Computed values

compound, space group, method, remark, net spin moment [μ_B/atom]
Li3MnAg4Sn4, P-43m, r2SCAN, -, 0.33
GdO28Sn2TaV8, P2_1, r2SCAN, the magnetic order is undecided, 0.17
Zr6Pd16Al7, Fm-3m, LDA, -, 0.00
BaHgK2Te2, P-3m1, r2SCAN+rVV10, -, 0.00
CsC8Te, Pmmm, r2SCAN+rVV10, the magnetic order is undecided, 0.02
BaSrCuGaO3Se, P4/nmm, HSE06+D3, -, 0.00
CuSbS2 (copper antimony disulfide), P3m1, r2SCAN, -, 0.00
perovskite CaCrO3, -, r2SCAN+U, -, 0.00
S2SeY2, Ibca, r2SCAN+rVV10, -, 0.00
N2O2Si5, P2_1, r2SCAN, -, 0.00
Al4Ga2O9, P-3c1, HSE06, -, 0.00
Al2Ca5, Ibam, r2SCAN, -, 0.00